DFT results

Within PBEsol, CrP2 (#187) is found to have an incompressibility of 149 GPa.
Within MACE-MPA-0 (machine-learned potential), Pt3SSeTl2 (#160) (remark: doubtful: it relaxed to a cell whose proportions differ from the given one's by over 8%) is found to have an incompressibility of 19 GPa.
Within PBEsol, Hf3Pt (#63) is found to have an incompressibility of 132 GPa.
Within MACE-MPA-0 (machine-learned potential), AsHNaSc (#186) (on the lattice of NaAlAsH) is found to have an incompressibility of 53 GPa.
Within MACE-MPA-0 (machine-learned potential), KZr2PbO6 (C2/c) is found to have an incompressibility of 36 GPa.
Li3O12RbTa4 (#204) was studied in SevenNet-l3i5 (machine-learned potential), where its incompressibility equals 120 GPa.
WTaMoCo5 (Cm) was studied in PET-OMat-S (machine-learned potential), where its incompressibility equals 240 GPa.
Within PBEsol, Ru2Sn2Sr (#139) is found to have an incompressibility of 88 GPa.
Within SevenNet-0 (machine-learned potential), BaS3Sn (#221) (at 12 GPa) is found to have an incompressibility of 115 GPa.
Within r2SCAN, MgSc2Se4 (#82) is found to have an incompressibility of 25 GPa.
Within MACE-MPA-0 (machine-learned potential), CdS2Se2Zn3 (#35) is found to have an incompressibility of 57 GPa.
Within PBEsol, TiMo15 (Pm-3m) is found to have an incompressibility of 272 GPa.